{"formula": "L21 Fe₂VAl", "xc": "DFT-r2SCAN", "ρ_calc [g/cm^3]": 6.96, "decomposition energy ΔE_d (compound minus competing phases) [meV per atom]": -43, "E_coh [eV atom⁻¹]": 4.66}
{"formula": "Na2LiBiO4", "sg": "P42/mnm", "xc": "r²SCAN+rVV10", "shear modulus G [GPa]": 54, "modulus of elasticity [GPa]": 132}
{"formula": "Cr3Si-type Nb₃Pt", "case": "(111) slab", "xc": "DFT-r2SCAN", "workfunction [eV]": 3.86}
{"formula": "Pd₃AuS₄", "sg": "P4₂/m, #84", "case": "(121) slab, slab: large", "xc": "DFT-r2SCAN", "E_ads of OH (r2SCAN) [eV]": -0.06, "E_ads of OOH (r2SCAN) [eV]": 3.17, "E_ads(OH) − E_ads(OOH) (r2SCAN) [eV]": -3.23}
{"formula": "Ag2Ta3S6", "sg": "P63/mmc", "xc": "DFT-r2SCAN", "ΔE_f [eV atom⁻¹]": -0.98}
{"formula": "MgV₂Si₂₁O₄₈", "sg": "C2, #5", "xc": "r²SCAN+rVV10", "shear modulus G [GPa]": 36, "modulus of elasticity [GPa]": 82}
{"formula": "In₄ZrSe₂S₆", "sg": "R3m, #160", "xc": "r²SCAN+rVV10", "compression modulus [GPa]": 54}
{"formula": "calcium pyrotantalate", "sg": "Fd3̄m, #227", "case": "(100) slab", "xc": "DFT-r2SCAN", "E_surf [J/m2]": 1.66}